DFT results

K$_{3}$SSc$_{3}$Se$_{2}$Te$_{3}$ in Cm, -0.8% axial strain in the [100] direction by PBEsol -> volume 27.5 Å³/atom
ordered Ga$_{0.75}$Al$_{0.25}$P$_{0.75}$Sb$_{0.25}$ in R3m by N12 (remark: doubtful: it includes the strain energy of another functional's geometry) -> energy of formation -0.27 eV/atom